[PBEsol on r2SCAN+rVV10 geometries] a free-standing (010) film of 2 cation layers cut from polar orthorhombic (Pca21) Hf0.5Zr0.5O2, polar axis c, Hf and Zr in alternate planes, with 2 H2O taken up on each face per 27 Å² cell (remark: not checked against measurements; sensitive to the arrangement of H): magnitude of the difference between its faces' vacuum levels = 0.00 eV
[PBEsol on r2SCAN+rVV10 geometries] a free-standing (001) film of 6 cation layers cut from tetragonal (P42/nmc) HfO2, indexed on a 3.6 × 3.6 × 5.2 Å cell, with 2 NH3 taken up on each face per 25 Å² cell (remark: not checked against measurements; it may have no barrier to the lower form; sensitive to the arrangement of H; only metastable): magnitude of the difference between its faces' vacuum levels = 0.01 eV
[r2SCAN+rVV10] substrate-free brookite-type TiO2 film ((001) orientation, 6 cation layers), 7 adsorbed H2O per face per 50 Å² surface unit cell, indices based on a 9.2 × 5.4 × 5.1 Å unit cell (remark: not checked against measurements; some molecules are loosely bound and turn easily; sensitive to the arrangement of H): magnitude of the difference between its faces' vacuum levels = 0.01 eV, change in ionisation energy from the bare film (from the bulk band edge, mean of both faces) = -0.62 eV
[LDA on r2SCAN+rVV10 geometries] a free-standing (-111) film of 5 cation layers cut from monoclinic (P21/c) ZrO2, with 4 × (O replaced by NH) on each face per 44 Å² cell (remark: not checked against measurements; sensitive to the arrangement of H): magnitude of the difference between its faces' vacuum levels = 0.00 eV
[r2SCAN on r2SCAN+rVV10 geometries] free-standing α-Al2O3 in the corundum structure (R-3c, (11-20) slab, thickness = 6 cation layers), 2 adsorbed HCl per face per 36 Å² surface unit cell, indices based on a 4.8 × 4.8 × 13.0 Å unit cell (remark: not checked against measurements; sensitive to the arrangement of H): magnitude of the difference between its faces' vacuum levels = 0.01 eV